Calculated properties

r²SCAN predicts that the (010) surface of Hg2Zn2STe3 in Cm (10.8 Å film) has an electron affinity of 4.21 eV.